Computed values

We ran DD-PBE0 on HSE06 geometries on the B(Si)–F(i) center in 4H-SiC [P6_3mc] (4H polytype, charge -1, spin 1/2, on the quasi-cubic site of Si, about C1 symmetry, nucleus: C with 4 Si at 1.83 to 1.90 Å, 2.57 Å from the atom with the most spin) (remark: this charge is never the stable one) and found that its A_iso(¹³C) is 33.2 MHz, its dipolar part of the ¹³C hyperfine interaction, (A∥ − A_iso)/2 is 3.47 MHz and its spin density integrated over the atom's Voronoi cell is 0.035 electrons. We ran PBEsol on HSE06 geometries on the Be(C)–S(C) center in C [Fd-3m] (charge -1, spin 1/2, about Cs symmetry, nucleus: C with 4 C at 1.53 to 1.56 Å, 2.48 Å from the atom with the most spin, mean of 2 alike) and found that its A_iso(¹³C) is 43.3 MHz, its dipolar part of the ¹³C hyperfine interaction, (A∥ − A_iso)/2 is 0.48 MHz and its spin density integrated over the atom's Voronoi cell is 0.021 electrons.